Formula & Symmetry & Method & Frequency of the lowest Γ-point optical mode (negative values denote imaginary frequencies) [cm-1] \\
\hline
Sn2PbSi & I-42d & DFT-r2SCAN & 34.75 \\
MgPd$_{2}$SrZn & I$\bar{4}$m2 & PET-MAD-S 1.6 (machine-learned potential) & 94.19 \\